First-principles data

r2SCAN+rVV10 run on (101) surface of α-cristobalite SiO2 with 4.9 Q³ silanols/nm², band of the Si-O stretch of O bonded to Hf and Si (mixed with the C-C stretch of CH3 bonded to C; one mode per cell) at the reacting site after the step O-H* + Hf(NEt2)4 → O-Hf(NEt2)3* + HNEt2, cell area 1.6 nm² (remark: not checked against measurements; the product may have lower forms) finished: IR intensity per cell from the dynamic dipole normal to the surface = 67 km/mol
r2SCAN+rVV10 run on Si(100)-(2×1):H with one H bonded to each Si of every dimer, band of the C-C stretch of CH2 bonded to C and Si (mixed with the rock of CH3 bonded to C; C-C stretch of CH3 bonded to C; one mode per cell) at the reacting site after the step Si-H* + Si(nPr)(OMe)3 → Si-Si(nPr)(OMe)2* + MeOH, cell area 1.2 nm² (remark: not checked against measurements; the product may have lower forms) finished: IR intensity per cell from the dynamic dipole normal to the surface = 1.4 km/mol